Task: estimate the DFT-r2SCAN result for Ti3NbC4 (I4/mmm).
Answer: E_f -0.91 eV atom⁻¹

Task: estimate the HSE06 with spin-orbit coupling where it matters, averaged at 300 K, over all directions result for monoclinic HgAg2GeSe3S (Cm).
Answer: HSE06 mean hole effective mass mh* 0.55 m₀